Computed values

| compound | method | remark | result |
|---|---|---|---|
| Σ5 (001) twist grain boundary in fcc Al | PBEsol | the same calculation in r2SCAN missed its lab check | interfacial energy of the grain boundary 0.409 J/m^2 |
| Σ53 (6-41)[11-2] symmetric tilt grain boundary in fcc Rh | r²SCAN | this method missed its lab check | specific grain boundary energy 1.498 J/m^2; V_exc per unit area 0.30 angstrom |
| Σ85 (760)[001] symmetric tilt grain boundary in fcc Ir | PBEsol | the same calculation in r2SCAN missed its lab check; a lower structure may exist; may depend on the cell's size | interfacial energy of the grain boundary 1.524 J/m^2 |